Computed values

Task: estimate the DFT (r2SCAN) result for a (11-20) slab of MgAlB4 (magnesium aluminum boride) in P6/mmm, no. 191 (9.1 Å film).
Answer: work function 4.63 eV

Task: estimate the LC-ωPBE result for a neutral Mg-on-Zn antisite (next to 1 S and 3 Te) in MgZn2S2Te in P3m1 (54-atom cell).
Answer: computed widest gap near the Fermi level 6.288 eV and computed gap between filled and empty levels 6.288 eV

Task: estimate the DFT (LDA) result for a (110) slab of Zr2TaRh intermetallic in P4/mmm, no. 123 (9.3 Å film).
Answer: density of states within about 0.2 eV of the Fermi level 1.016 states/eV per atom

Q: What does DFT (r2SCAN) give for silicon substituting for gallium (SiGa) (site 3 of 4) in InGa2P3 (indium gallium phosphide) in P3m1, no. 156 (1 in 12) (remark: doubtful)?
A: The computed widest gap near the Fermi level is 0.805 eV.

Task: estimate the GAM result for Co2Mn2SiGe in Pmn21, no. 31 (remark: doubtful: the average over energy may be far from the value at the Fermi level itself, and can even change the other way).
Answer: density of states within about 0.4 eV of the Fermi level 0.477 states/eV per atom

Q: What does DFT (LDA) give for carbon substituting for nitrogen (CN) (next to 1 Al and 3 Ga) in AlGa3N2P2 in P3m1, no. 156 (1 in 8) (remark: doubtful: it includes the strain energy of another functional's geometry)?
A: The substitution energy is 2.09 eV.

Q: What does BEEF-vdW give for bismuth substituting for calcium (BiCa) in CaCsHF2 in P4/mmm, no. 123 (1 in 6)?
A: The net spin moment of the cell is 0.999 μB and the largest spin moment on one atom is 0.440 μB.

Q: What does rMS-RPBEl give for Zr5TaCoGa2 intermetallic in Ama2, no. 40 (far pair)?
A: The density of states within about 0.4 eV of the Fermi level is 1.009 states/eV per atom.

Task: estimate the r2SCAN+rVV10 result for neutral interstitial nitrogen (N_i) in Sc3TiN4 (scandium titanium nitride) in Cmmm, no. 65 (32-atom cell).
Answer: density of states within about 0.4 eV of the Fermi level 0.184 states/eV per atom

Q: What does rVV10 give for a sheet of TaW2SnS8 in Cm (2 layers)?
A: The density of states within about 0.2 eV of the Fermi level is 0.366 states/eV per atom.

Task: estimate the DFT (r2SCAN) result for a neutral Zn vacancy (site 1 of 4) in Hg2Zn4S3Se3 in P1 (24-atom cell, from the pure elements).
Answer: defect formation energy 3.74 eV

Q: What does MACE-MPA-0 (machine-learned potential) give for PdPt3Si4 (palladium platinum silicide) in Pm, no. 6?
A: The transverse speed of sound in a polycrystal is 2.439 km/s and the elastic Debye temperature is 329.8 K.

Q: What does DFT (PBEsol) give for MgBePb2As4 (magnesium beryllium lead arsenide) in I-4, no. 82?
A: The energy of formation is -0.04 eV/atom.

Q: What does DSH+SOC give for Sn substituting for Ge (site 2 of 2) in Ag4CdGe2S7 in Cc (1 in 4)?
A: The computed widest gap near the Fermi level is 2.181 eV and the computed gap between filled and empty levels is 2.181 eV.

Q: What does r2SCAN+D3(BJ) give for an atomically thin sheet of Mo2SeTe3 in Pm, no. 6 (2 layers)?
A: The cleavage energy is 0.41 J/m2.

Q: What does DFT (PBEsol) give for the (110) surface of FeCo3Ni2 in C2/m (9.6 Å film)?
A: The density of states within about 0.2 eV of the Fermi level is 1.055 states/eV per atom, the spin polarisation near the Fermi level is -71.34 % and the largest spin moment on one atom is 2.802 μB.